DFT results

We ran r²SCAN on r²SCAN+rVV10 geometries on a surface Mo atom (bonded to 10 Mo, and to C of the adsorbate; level with the adsorbate-free surface's top heavy atom; one of 2 alike) beside intact adsorbed PhSH on bare Mo(110) (coverage 0.89 per nm²) (remark: at best metastable, as a reacted form is lower) and found that its ground-state Bader charge of Mo is 0.11 e, its Q_Bader of Mo (final state, incl. core-hole charge) is -0.33 e and its initial-state Mo 3d5/2 CLS range over like atoms (max − min) is 0.15 eV.